Simulation summary

formula; symmetry; system; theory; mean distance from Mg to 3 C neighbours (for the defect's Mg) [Å]; net spin moment [μB]
4H-silicon carbide; P63mc; Cl–Mg complex (Cl_C–Mg_Si), 4H structure, charge state -1, defect point group C1; r²SCAN; 2.020; 0